DFT results

| formula | case | functional | remark | distance between Ni and its nearest C neighbour [angstrom] | distance from Ni to each of its 2nd to 4th closest C neighbours [angstrom] |
|---|---|---|---|---|---|
| diamond (carbon) | substitutional Ni dopant, defect charge +1, spin magnetic moment 1 μB | HSE | rough, as its spin state depends on the k-points | 1.75 | 1.75 |